Relaxed structures from a DFT study of these cases:
- the reaction La(acnac)2* + Hacnac(g) → La(acnac)3* + H* (on O) (acnac = 4-iminopent-2-en-2-olate) at a top La atom (originally bonded to 6 O) on bare hexagonal La2O3(0001)
- the reaction La(acnac)3* + 3 H* (on O) → La vacancy holding 3 H + La(acnac)3(g) (acnac = 4-iminopent-2-en-2-olate) at a top La atom (originally bonded to 6 O) on bare hexagonal La2O3(0001)
- the reaction La* + 3 Hacnac(g) → La vacancy holding 3 H + La(acnac)3(g) (acnac = 4-iminopent-2-en-2-olate) at a top La atom (originally bonded to 6 O) on bare hexagonal La2O3(0001)
- the etch reaction 1/2 La2O3(s) + 3 Hacnac(g) → La(acnac)3(g) + 1.5 H2O(g) (acnac = 4-iminopent-2-en-2-olate) of bulk La2O3 (P-3m1)
- a top La atom (originally bonded to 6 O) carrying 2 acnac (the surface has 2 H on its O atoms; acnac = 4-iminopent-2-en-2-olate) on bare hexagonal La2O3(0001)
- a top La atom (originally bonded to 6 O) carrying 3 acnac (the surface has 3 H on its O atoms; acnac = 4-iminopent-2-en-2-olate) on bare hexagonal La2O3(0001)

They can include metastable forms and reference structures, such as a clean host or a free molecule. Learned potentials proposed many of the starting structures, and made any amorphous part.

A slab (C15H27La36N3O57), relaxed in r2SCAN+rVV10 with the first 45 atoms held:
138
Lattice="11.7859 0 0 -5.893 10.2069 0 0 0 30" pbc="T T F"
O 1.963 1.134 6
O 5.891 1.134 6
O 9.82 1.134 6
O -0.001 4.536 6
O 3.927 4.536 6
O 7.856 4.536 6
O -1.966 7.938 6
O 1.963 7.938 6
O 5.891 7.938 6
La -0.001 2.267 6.603
La 3.928 2.267 6.603
La 7.856 2.267 6.603
La -1.965 5.67 6.603
La 1.963 5.67 6.603
La 5.892 5.67 6.603
La -3.93 9.072 6.603
La -0.001 9.072 6.603
La 3.928 9.072 6.603
O 3.926 0 8.106
O 7.855 0 8.106
O 11.784 0 8.106
O 1.962 3.402 8.106
O 5.891 3.402 8.106
O 9.819 3.402 8.106
O -0.002 6.805 8.106
O 3.926 6.805 8.106
O 7.855 6.805 8.106
La 1.96 1.131 9.585
La 5.888 1.131 9.585
La 9.817 1.131 9.585
La -0.005 4.533 9.585
La 3.924 4.533 9.585
La 7.853 4.533 9.585
La -1.969 7.936 9.585
La 1.96 7.936 9.585
La 5.888 7.936 9.585
O -0.004 2.265 10.241
O 3.924 2.265 10.241
O 7.853 2.265 10.241
O -1.968 5.668 10.241
O 1.96 5.668 10.241
O 5.889 5.668 10.241
O -3.933 9.07 10.241
O -0.004 9.07 10.241
O 3.924 9.07 10.241
O 1.975 1.119 11.948
O 5.866 1.128 12.014
O 0.019 4.522 12.04
O 5.921 7.981 12.033
O 9.822 1.081 12.077
O 7.81 4.516 12.052
O 3.884 4.551 12.051
O -1.943 7.968 12.159
O 1.955 7.939 12.33
La 0.031 2.24 12.686
La 3.893 2.273 12.706
La 7.853 2.254 12.669
La -1.999 5.611 12.675
La 5.864 5.697 12.67
La -3.941 9.131 12.695
La 1.954 5.597 12.808
La 4.011 9.053 12.819
La -0.019 9.153 12.763
O 0.218 0.183 14.13
O 1.973 3.118 14.195
O 3.84 0.273 14.277
O 9.663 3.259 14.346
O 4.415 6.603 14.294
O 7.88 6.694 14.326
O 7.688 0.711 14.436
O 5.764 3.464 14.396
O -0.781 6.17 14.532
O 0.063 8.812 15.225
O 1.934 5.793 15.255
O 3.84 9.144 15.289
La 7.699 4.545 15.545
La -2.044 7.821 15.619
La 1.863 1.126 15.659
La 9.763 1.225 15.694
La 5.837 0.911 15.793
La 4.005 4.687 15.764
La 5.84 7.913 15.904
La 0.033 4.563 15.955
La 2.044 7.931 16.024
O -3.938 9.034 16.265
O -0.057 2.251 16.469
O 5.996 5.589 16.553
O 3.968 2.313 16.696
O 7.799 2.42 16.865
O -2.242 5.576 16.901
H 3.83 2.341 17.647
O 2.061 4.371 17.612
O 3.944 7.279 17.631
H -2.601 9.498 17.622
O 1.324 9.865 17.65
H -0.295 0.703 17.808
H 7.713 2.454 17.823
N -1.595 9.675 17.757
H -2.376 5.558 17.854
N 0.365 6.757 17.918
N 5.37 9.909 17.856
H -0.105 7.667 17.965
C 1.565 4.08 18.744
H 4.69 5.038 18.822
C 4.484 7.146 18.798
H 1.979 1.988 18.855
C 1.156 10.175 18.886
C 0.05 6.087 19.004
C -1.351 9.943 19.012
C 5.414 9.487 19.084
H 8.943 0.917 19.171
C 0.546 4.803 19.365
C 5.825 0.064 19.535
C 2.141 2.886 19.46
C 4.293 5.82 19.477
H -1.773 7.125 19.479
C 5.181 8.13 19.478
H -3.412 9.63 19.548
H 3.221 3.027 19.573
H 3.226 5.641 19.621
C 8.294 0.205 19.688
H 2.962 9.474 19.746
H -0.088 1.253 19.867
C -0.903 6.713 19.996
C -2.469 9.897 20.026
C 11.591 0.23 20.226
H 0.181 4.407 20.304
H 1.707 2.723 20.445
H 4.804 5.769 20.438
H 3.314 0.653 20.529
H -0.404 7.552 20.49
H 5.475 7.883 20.492
H 5.858 0.316 20.588
H 8.086 0.562 20.696
H -1.239 6.011 20.758
H -2.247 9.16 20.803
H -5.18 10.15 20.76
H 10.776 0.193 20.952

A slab (C15H27La36N3O57), relaxed in r2SCAN+rVV10 with the first 45 atoms held:
138
Lattice="11.7859 0 0 -5.893 10.2069 0 0 0 30" pbc="T T F"
O 1.963 1.134 6
O 5.891 1.134 6
O 9.82 1.134 6
O -0.001 4.536 6
O 3.927 4.536 6
O 7.856 4.536 6
O -1.966 7.938 6
O 1.963 7.938 6
O 5.891 7.938 6
La -0.001 2.267 6.603
La 3.928 2.267 6.603
La 7.856 2.267 6.603
La -1.965 5.67 6.603
La 1.963 5.67 6.603
La 5.892 5.67 6.603
La -3.93 9.072 6.603
La -0.001 9.072 6.603
La 3.928 9.072 6.603
O 3.926 0 8.106
O 7.855 0 8.106
O 11.784 0 8.106
O 1.962 3.402 8.106
O 5.891 3.402 8.106
O 9.819 3.402 8.106
O -0.002 6.805 8.106
O 3.926 6.805 8.106
O 7.855 6.805 8.106
La 1.96 1.131 9.585
La 5.888 1.131 9.585
La 9.817 1.131 9.585
La -0.005 4.533 9.585
La 3.924 4.533 9.585
La 7.853 4.533 9.585
La -1.969 7.936 9.585
La 1.96 7.936 9.585
La 5.888 7.936 9.585
O -0.004 2.265 10.241
O 3.924 2.265 10.241
O 7.853 2.265 10.241
O -1.968 5.668 10.241
O 1.96 5.668 10.241
O 5.889 5.668 10.241
O -3.933 9.07 10.241
O -0.004 9.07 10.241
O 3.924 9.07 10.241
O 1.966 1.119 11.951
O 5.849 1.125 12.038
O 9.837 1.14 12.025
O 0.014 4.492 11.993
O 7.838 4.591 12.049
O -1.923 7.947 12.023
O 3.928 4.545 12.203
O 5.82 7.92 12.186
O 1.969 7.915 12.275
La 0.048 2.245 12.663
La 7.835 2.301 12.664
La -1.922 5.669 12.694
La 5.924 5.651 12.711
La -3.897 9.091 12.693
La 3.902 9.174 12.746
La 3.881 2.201 12.751
La 1.877 5.579 12.809
La -0.049 9.12 12.772
O -2.191 10.186 14.025
O 1.792 3.151 14.155
O 0.133 0.115 14.255
O 7.939 0.655 14.3
O -3.546 6.775 14.292
O 6.157 3.228 14.39
O 9.727 3.409 14.35
O -0.299 6.349 14.36
O 5.674 5.971 15.097
O 2.394 5.756 15.207
O 3.775 8.808 15.167
O 0.136 9.034 15.246
La 7.802 4.616 15.522
La 9.89 1.194 15.576
La -1.961 7.969 15.636
La 1.983 1.182 15.709
La 6.108 1.115 15.794
La 0.172 4.496 15.808
La 5.902 8.165 15.824
La 4.17 4.427 15.995
La 1.926 7.822 16.041
O 4.084 2.099 16.111
O -0.042 2.257 16.41
O -3.851 9.118 16.383
O 8.1 2.338 16.783
O -2.091 5.627 16.76
O 2.122 3.891 17.446
H 7.691 2.767 17.549
O 6.261 4.29 17.463
O 4.229 7.096 17.545
H -1.942 5.687 17.709
H -0.379 0.728 17.768
N 5.169 9.968 17.822
O -0.977 8.562 17.885
N 0.552 6.155 17.99
N 1.75 9.68 17.981
H 2.754 9.88 18.023
H 0.083 7.062 18.078
H 6.342 4.816 18.263
C 1.817 3.538 18.637
H 1.962 1.414 18.696
H 3.506 2.24 18.837
C 4.38 7.169 18.824
H -3.288 9.333 18.756
C -1.163 9.369 18.85
C 7.07 0.117 18.977
C 2.459 2.281 19.148
C 5.173 9.575 19.074
H 4.463 5.051 19.163
C 0.451 5.553 19.155
C 5.696 0.05 19.332
H 8.758 1.413 19.316
C 0.966 4.264 19.456
H 2.925 5.796 19.533
C 4.826 8.276 19.536
C -2.507 9.293 19.524
C 4.004 5.941 19.604
H -0.284 1.36 19.792
C 7.925 0.982 19.874
H -2.591 8.315 20.007
H -1.337 6.235 20.126
C 11.487 0.333 20.158
H 5.395 0.677 20.161
H 2.375 2.174 20.229
H 7.35 1.783 20.338
C -0.255 6.269 20.285
H 0.033 7.322 20.305
H -2.654 10.067 20.275
H 0.706 0.074 20.504
H 0.797 3.889 20.457
H 4.894 8.139 20.608
H 8.339 0.36 20.674
H 4.281 6.005 20.655
H 10.824 0.268 21.022
H -0.045 5.818 21.254

A slab (C15H27La36N3O57), relaxed in r2SCAN+rVV10 with the first 45 atoms held:
138
Lattice="11.7859 0 0 -5.893 10.2069 0 0 0 30" pbc="T T F"
O 1.963 1.134 6
O 5.891 1.134 6
O 9.82 1.134 6
O -0.001 4.536 6
O 3.927 4.536 6
O 7.856 4.536 6
O -1.966 7.938 6
O 1.963 7.938 6
O 5.891 7.938 6
La -0.001 2.267 6.603
La 3.928 2.267 6.603
La 7.856 2.267 6.603
La -1.965 5.67 6.603
La 1.963 5.67 6.603
La 5.892 5.67 6.603
La -3.93 9.072 6.603
La -0.001 9.072 6.603
La 3.928 9.072 6.603
O 3.926 0 8.106
O 7.855 0 8.106
O 11.784 0 8.106
O 1.962 3.402 8.106
O 5.891 3.402 8.106
O 9.819 3.402 8.106
O -0.002 6.805 8.106
O 3.926 6.805 8.106
O 7.855 6.805 8.106
La 1.96 1.131 9.585
La 5.888 1.131 9.585
La 9.817 1.131 9.585
La -0.005 4.533 9.585
La 3.924 4.533 9.585
La 7.853 4.533 9.585
La -1.969 7.936 9.585
La 1.96 7.936 9.585
La 5.888 7.936 9.585
O -0.004 2.265 10.241
O 3.924 2.265 10.241
O 7.853 2.265 10.241
O -1.968 5.668 10.241
O 1.96 5.668 10.241
O 5.889 5.668 10.241
O -3.933 9.07 10.241
O -0.004 9.07 10.241
O 3.924 9.07 10.241
O 1.973 1.086 11.993
O 9.811 1.103 11.99
O 5.901 1.183 11.964
O 3.852 4.511 12.032
O 7.901 4.501 12.018
O 5.876 7.96 12.103
O 0.011 4.644 12.223
O -1.999 7.933 12.243
O 1.984 7.921 12.217
La 7.887 2.241 12.644
La 0.004 2.245 12.681
La 3.913 2.228 12.666
La 5.888 5.614 12.681
La -2.046 5.655 12.772
La 2.026 5.664 12.757
La -4.004 9.106 12.785
La 3.967 9.119 12.806
La 0.002 9.188 12.761
O -0.015 0.322 14.048
O 7.678 0.389 14.2
O 4.105 0.404 14.33
O 2.105 3.047 14.349
O 9.887 3.106 14.309
O 7.409 6.32 14.339
O 5.75 3.326 14.366
O 4.331 6.375 14.354
O 0.039 8.197 14.887
O -1.715 5.767 15.203
O 1.751 5.668 15.349
O -3.974 8.941 15.34
O 3.845 8.953 15.364
La 9.848 1.095 15.639
La 5.992 1.262 15.612
La 3.841 4.505 15.615
La 1.955 1.053 15.658
La 8.008 4.551 15.778
La 5.885 7.641 15.812
La -0.089 4.304 15.887
La 1.934 7.856 16.008
La -1.978 7.954 15.995
O 7.922 2.238 16.502
O 0.052 2.021 16.566
O 3.858 2.314 16.837
O 5.844 5.052 16.851
O -3.788 6.688 17.255
O 0.15 9.485 17.442
O 3.824 6.817 17.451
H 9.255 3.174 17.737
H 6.075 5.434 17.703
O 0.057 6.24 17.693
H 4.092 2.148 17.757
N -1.931 4.004 17.829
H 11.626 0.092 17.933
N 5.468 9.309 17.98
N -2.714 9.536 18.034
H -3.571 6.629 18.192
H -3.708 9.319 18.15
H 7.884 1.06 18.378
C 0.195 10.157 18.543
C 3.954 6.745 18.734
C -0.285 6.308 18.929
C 3.611 0.034 19.046
C -2.058 4.504 19.032
H 4.089 4.64 19.002
H 2.439 5.261 19.007
H 2.209 9.624 19.017
C 7.458 0.302 19.052
C 4.99 9.026 19.16
C 4.977 0.385 19.257
H 1.422 7.551 19.342
C 3.457 5.464 19.354
H 7.929 3.397 19.45
C -1.303 5.586 19.547
C 4.471 7.742 19.543
H 2.067 1.383 19.652
C 0.484 7.262 19.813
H 11.227 0.825 19.893
C 8.758 3.854 19.995
H -0.102 8.166 19.995
C 2.624 0.539 20.072
H 7.443 0.692 20.069
H 5.186 0.956 20.153
H -3.992 9.964 20.306
C 4.958 10.073 20.251
H 3.472 5.477 20.443
H 9.267 3.061 20.552
H -1.475 5.824 20.59
H 4.376 7.579 20.611
H 3.94 10.204 20.623
H 8.367 4.567 20.721
H 0.703 6.811 20.782
H 3.104 0.871 20.991
H 5.562 9.751 21.103

A slab (C15H27La36N3O57), relaxed in r2SCAN+rVV10 with the first 45 atoms held:
138
Lattice="11.7859 0 0 -5.893 10.2069 0 0 0 30" pbc="T T F"
O 1.963 1.134 6
O 5.891 1.134 6
O 9.82 1.134 6
O -0.001 4.536 6
O 3.927 4.536 6
O 7.856 4.536 6
O -1.966 7.938 6
O 1.963 7.938 6
O 5.891 7.938 6
La -0.001 2.267 6.603
La 3.928 2.267 6.603
La 7.856 2.267 6.603
La -1.965 5.67 6.603
La 1.963 5.67 6.603
La 5.892 5.67 6.603
La -3.93 9.072 6.603
La -0.001 9.072 6.603
La 3.928 9.072 6.603
O 3.926 0 8.106
O 7.855 0 8.106
O 11.784 0 8.106
O 1.962 3.402 8.106
O 5.891 3.402 8.106
O 9.819 3.402 8.106
O -0.002 6.805 8.106
O 3.926 6.805 8.106
O 7.855 6.805 8.106
La 1.96 1.131 9.585
La 5.888 1.131 9.585
La 9.817 1.131 9.585
La -0.005 4.533 9.585
La 3.924 4.533 9.585
La 7.853 4.533 9.585
La -1.969 7.936 9.585
La 1.96 7.936 9.585
La 5.888 7.936 9.585
O -0.004 2.265 10.241
O 3.924 2.265 10.241
O 7.853 2.265 10.241
O -1.968 5.668 10.241
O 1.96 5.668 10.241
O 5.889 5.668 10.241
O -3.933 9.07 10.241
O -0.004 9.07 10.241
O 3.924 9.07 10.241
O 1.982 1.085 12.005
O 9.792 1.093 11.984
O 5.906 1.196 11.954
O 3.865 4.518 12.04
O 7.906 4.491 12.038
O 5.87 7.956 12.073
O 0.019 4.637 12.2
O -2.015 7.944 12.245
O 1.998 7.918 12.191
La -0.022 2.244 12.678
La 3.929 2.23 12.67
La 7.883 2.23 12.666
La 5.906 5.628 12.676
La -2.027 5.656 12.743
La 2.02 5.666 12.772
La -4.025 9.096 12.761
La 3.965 9.11 12.788
La 0.009 9.193 12.761
O -0.017 0.309 14.027
O 7.606 0.355 14.275
O 9.858 3.045 14.279
O 2.104 3.072 14.301
O 7.5 6.48 14.274
O 4.17 0.384 14.359
O 5.788 3.338 14.402
O 4.379 6.352 14.356
O 0.03 7.931 14.715
O -1.736 5.673 15.187
O 3.85 8.934 15.29
O 1.808 5.623 15.402
O -3.998 9.035 15.43
La 1.907 1.11 15.579
La 3.857 4.527 15.629
La 9.804 1.075 15.679
La 6.011 1.291 15.725
La 7.981 4.551 15.719
La 5.87 7.697 15.797
La -2.048 7.876 15.76
La -0.07 4.306 15.926
La 1.889 7.896 15.989
O 0.027 2.032 16.546
O 7.926 2.347 16.481
O 3.82 2.254 16.89
O 5.859 5.112 16.853
O -3.757 6.745 17.207
O -0.382 9.224 17.266
O 3.844 6.914 17.459
H 6.159 5.518 17.674
H 3.944 2.294 17.843
H 9.214 3.283 17.766
O 0.198 6.123 17.759
N -1.929 4.08 17.867
N 2.347 9.71 17.895
H 0.088 0.016 18.023
N 5.54 9.301 17.994
H 3.357 9.613 18.042
H -3.498 6.676 18.131
H -2.723 9.992 18.155
C -0.58 9.878 18.36
C 4.12 6.696 18.692
C 7.709 0.218 18.849
H 4.147 4.584 18.866
H 2.526 5.293 18.92
C -0.276 6.364 18.923
C -1.973 9.807 18.931
C 6.299 0.376 19.033
C -2.216 4.749 18.954
H 1.194 7.907 19.241
C 5.538 8.751 19.181
H 7.757 3.617 19.271
C 3.557 5.418 19.263
H -2.141 8.785 19.292
H 9.373 1.449 19.418
C -1.454 5.839 19.454
C 4.916 7.503 19.5
H 3.758 0.293 19.756
C 8.372 4.354 19.791
C 0.552 7.249 19.825
C 8.605 0.833 19.894
H 5.988 0.938 19.904
H 7.758 5.23 20.019
H 0.596 0.257 20.086
C 6.234 9.433 20.336
H 9.117 0.031 20.434
H 3.594 5.374 20.351
H -1.741 6.205 20.434
H 1.197 6.613 20.438
H 5.034 7.173 20.525
H -0.062 7.84 20.506
H 8.06 1.442 20.612
H -4.627 8.897 20.572
H 8.694 3.934 20.748
H 5.619 9.424 21.238

A slab (C15H27La36N3O57), relaxed in r2SCAN+rVV10 with the first 45 atoms held:
138
Lattice="11.7859 0 0 -5.893 10.2069 0 0 0 30" pbc="T T F"
O 1.963 1.134 6
O 5.891 1.134 6
O 9.82 1.134 6
O -0.001 4.536 6
O 3.927 4.536 6
O 7.856 4.536 6
O -1.966 7.938 6
O 1.963 7.938 6
O 5.891 7.938 6
La -0.001 2.267 6.603
La 3.928 2.267 6.603
La 7.856 2.267 6.603
La -1.965 5.67 6.603
La 1.963 5.67 6.603
La 5.892 5.67 6.603
La -3.93 9.072 6.603
La -0.001 9.072 6.603
La 3.928 9.072 6.603
O 3.926 0 8.106
O 7.855 0 8.106
O 11.784 0 8.106
O 1.962 3.402 8.106
O 5.891 3.402 8.106
O 9.819 3.402 8.106
O -0.002 6.805 8.106
O 3.926 6.805 8.106
O 7.855 6.805 8.106
La 1.96 1.131 9.585
La 5.888 1.131 9.585
La 9.817 1.131 9.585
La -0.005 4.533 9.585
La 3.924 4.533 9.585
La 7.853 4.533 9.585
La -1.969 7.936 9.585
La 1.96 7.936 9.585
La 5.888 7.936 9.585
O -0.004 2.265 10.241
O 3.924 2.265 10.241
O 7.853 2.265 10.241
O -1.968 5.668 10.241
O 1.96 5.668 10.241
O 5.889 5.668 10.241
O -3.933 9.07 10.241
O -0.004 9.07 10.241
O 3.924 9.07 10.241
O 1.974 1.085 11.993
O 9.81 1.103 11.991
O 5.902 1.185 11.962
O 3.852 4.51 12.031
O 7.902 4.5 12.021
O 5.876 7.96 12.101
O 0.01 4.644 12.219
O -2.001 7.934 12.237
O 1.986 7.922 12.218
La 7.887 2.24 12.646
La 0.004 2.247 12.68
La 3.914 2.229 12.666
La 5.887 5.615 12.681
La -2.045 5.656 12.772
La 2.026 5.664 12.757
La -4.002 9.104 12.781
La 3.966 9.117 12.802
La 0.002 9.189 12.762
O -0.011 0.326 14.05
O 7.669 0.383 14.205
O 4.115 0.405 14.332
O 2.104 3.047 14.343
O 9.889 3.107 14.305
O 7.405 6.329 14.336
O 4.323 6.379 14.349
O 5.754 3.331 14.366
O 0.035 8.171 14.873
O -1.722 5.764 15.208
O -3.967 8.946 15.343
O 1.751 5.662 15.355
O 3.849 8.957 15.357
La 9.848 1.098 15.635
La 5.989 1.273 15.618
La 3.838 4.511 15.615
La 1.95 1.057 15.651
La 8.004 4.553 15.774
La 5.888 7.647 15.808
La -0.093 4.306 15.892
La 1.936 7.859 15.993
La -1.976 7.954 15.998
O 7.923 2.244 16.499
O 0.048 2.022 16.568
O 3.854 2.32 16.834
O 5.841 5.053 16.851
O -3.794 6.693 17.252
O 3.824 6.825 17.446
O 0.178 9.468 17.429
H 9.252 3.18 17.739
H 6.076 5.442 17.699
O 0.058 6.234 17.7
H 4.079 2.162 17.758
N -1.935 4.01 17.832
H 11.624 0.101 17.915
N 5.472 9.316 17.966
N -2.685 9.54 18.049
H -3.58 6.635 18.189
H -3.682 9.342 18.17
H 7.92 1.047 18.363
C 0.237 10.139 18.531
C 3.966 6.751 18.728
C -0.297 6.315 18.931
C 3.656 0.045 19.049
C 7.506 0.275 19.029
C -2.083 4.525 19.026
H 4.098 4.645 18.989
H 2.45 5.27 19.015
H 2.259 9.601 18.973
C 5.003 9.032 19.149
C 5.027 0.381 19.25
H 1.407 7.564 19.339
H 7.89 3.432 19.422
C 3.472 5.469 19.35
C -1.333 5.61 19.541
C 4.491 7.746 19.535
H 1.815 0.989 19.624
H 11.133 0.856 19.848
C 0.48 7.258 19.821
C 8.711 3.891 19.977
H -0.109 8.152 20.035
C 2.688 0.537 20.1
H 7.503 0.649 20.053
H 5.248 0.956 20.14
C 4.99 10.076 20.242
H 3.499 5.48 20.439
H 9.205 3.101 20.552
H -1.515 5.859 20.58
H 4.404 7.583 20.603
H 8.31 4.614 20.689
H -3.557 9.896 20.694
H 4.012 10.121 20.726
H 3.136 1.264 20.776
H 0.72 6.785 20.775
H 5.716 9.816 21.017

A molecule (C15H24LaN3O3), relaxed in r2SCAN+rVV10:
46
C15H24LaN3O3
La -0.275 0.254 0.695
O 1.077 -0.453 2.488
C 2.029 -1.261 2.774
C 2.593 -1.137 4.162
C 2.539 -2.211 1.903
C 2.089 -2.451 0.58
C 2.737 -3.616 -0.127
N 1.161 -1.747 -0.021
H 2.975 -0.123 4.304
H 3.388 -1.853 4.359
H 1.79 -1.276 4.889
H 3.333 -2.847 2.271
H 2.457 -4.552 0.361
H 2.437 -3.667 -1.174
H 3.825 -3.542 -0.075
H 0.978 -2.118 -0.95
O -2.439 -0.576 1.106
C -3.42 -1.161 0.525
C -4.544 -1.595 1.424
C -3.496 -1.396 -0.838
C -2.526 -1.018 -1.802
C -2.893 -1.297 -3.238
N -1.381 -0.449 -1.51
H -4.154 -2.284 2.177
H -4.93 -0.726 1.962
H -5.355 -2.075 0.881
H -4.387 -1.884 -1.21
H -3.773 -0.715 -3.522
H -2.078 -1.047 -3.917
H -3.151 -2.349 -3.37
H -0.863 -0.237 -2.358
O -0.404 2.601 0.806
C -0.018 3.66 0.199
C -0.596 4.951 0.71
C 0.876 3.674 -0.86
C 1.513 2.54 -1.424
C 2.523 2.832 -2.507
N 1.281 1.304 -1.053
H -0.228 5.82 0.168
H -1.684 4.911 0.634
H -0.357 5.056 1.77
H 1.138 4.637 -1.277
H 2.066 3.419 -3.306
H 3.345 3.427 -2.105
H 2.931 1.916 -2.933
H 1.873 0.66 -1.57
